Formula; Case; Functional; Result
3C-CSi; Zn_Si center, 3C structure, Q = +1, electron spin 3/2, defect symmetry roughly Td (-43m); r²SCAN on HSE06 geometries; "integrated spin density summed over all C sites 2.69 electrons; integrated spin density summed over all Si sites 0.10 electrons; integrated spin density summed over all Zn sites 0.22 electrons"
cubic diamond (C); Co_C center, -2 charge state, S = 3/2, nearly tetrahedral (Td) symmetry; r²SCAN on HSE06 geometries; "integrated spin density summed over all C sites 1.19 electrons; integrated spin density summed over all Co sites 1.80 electrons"